Formula & Symmetry & Case & Theory & Average hole effective mass (HSE06) [m0] \\
\hline
tetragonal Ba₂HfS₄ & #139 & - & HSE06 with spin-orbit coupling where it matters, averaged at 300 K, over all directions & 0.98 \\
cubic perovskite PbHfO₃ & - & carriers: holes & HSE06 with spin-orbit coupling where it matters, averaged at 300 K, over all directions & 0.50 \\
chalcopyrite CdSiAs2 & I-42d & - & HSE06 with spin-orbit coupling where it matters, averaged at 300 K, over all directions & 0.29 \\
defect chalcopyrite HgAl₂S₄ & - & - & HSE06 with spin-orbit coupling where it matters, averaged at 300 K, over all directions & 2.16 \\